| Crystal | Space group | System | Theory | Remark | Result |
|---|---|---|---|---|---|
| AlMoW2 | P4_2/mmc, no. 131 | - | PBEsol+DMFT | - | largest lasting moment of a d shell in the paramagnet 0.054 μB; largest instantaneous moment of a d shell 1.746 μB; mass enhancement of the quasiparticles 1.034 |
| body-centered cubic Nb | - | biaxial ε_∥ = +1%, (001) plane | PBEsol+DMFT | - | largest lasting moment of a d shell in the paramagnet 0.160 μB; largest instantaneous moment of a d shell 1.745 μB; mass enhancement of the quasiparticles 1.127 |
| Ru2Al3 | P-3m1 | - | PBEsol+DMFT | - | largest lasting moment of a d shell in the paramagnet 0.066 μB; largest instantaneous moment of a d shell 1.382 μB; mass enhancement of the quasiparticles 1.128 |
| VFeF6 | Fm-3m, no. 225 | - | PBEsol+DMFT | not the ground state | largest lasting moment of a d shell in the paramagnet 4.837 μB; largest instantaneous moment of a d shell 4.853 μB |
| VSe | P6_3/mmc, no. 194 | uniaxial strain ∥ [0001]: +1% | PBEsol+DMFT | not the ground state | largest lasting moment of a d shell in the paramagnet 2.954 μB; largest instantaneous moment of a d shell 3.103 μB |
| Al3Nb2 | P4/m, no. 83 | at the lattice parameters of Zr2Al3 | PBEsol+DMFT | - | largest lasting moment of a d shell in the paramagnet 0.146 μB; largest instantaneous moment of a d shell 1.742 μB; mass enhancement of the quasiparticles 1.120 |
| VZrC | C2/m, no. 12 | - | PBEsol+DMFT | - | largest lasting moment of a d shell in the paramagnet 0.226 μB; largest instantaneous moment of a d shell 1.807 μB; mass enhancement of the quasiparticles 1.192 |
| ZnNiY2 | Fm-3m, no. 225 | - | PBEsol+DMFT | - | largest lasting moment of a d shell in the paramagnet 0.087 μB; largest instantaneous moment of a d shell 1.028 μB; mass enhancement of the quasiparticles 1.150 |
| TiZrZn2 | Fm-3m | - | PBEsol+DMFT | - | largest lasting moment of a d shell in the paramagnet 0.242 μB; largest instantaneous moment of a d shell 1.743 μB; mass enhancement of the quasiparticles 1.194 |
| Ga2ZnRu | P4/mmm, no. 123 | - | PBEsol+DMFT | - | largest lasting moment of a d shell in the paramagnet 0.120 μB; largest instantaneous moment of a d shell 1.419 μB; mass enhancement of the quasiparticles 1.130 |
| GaPdMg | P-6m2, no. 187 | - | PBEsol+DMFT | - | largest lasting moment of a d shell in the paramagnet 0.010 μB; largest instantaneous moment of a d shell 0.627 μB; mass enhancement of the quasiparticles 1.006 |
| ordered Ti2Ga0.5Al0.5N | P-6m2, no. 187 | - | PBEsol+DMFT | - | largest lasting moment of a d shell in the paramagnet 0.092 μB; largest instantaneous moment of a d shell 1.554 μB; mass enhancement of the quasiparticles 1.169 |